DFT results

crystal; space group; theory; formation energy [eV/atom]
C38H30S2; P-1, triclinic; r²SCAN+rVV10; 0.01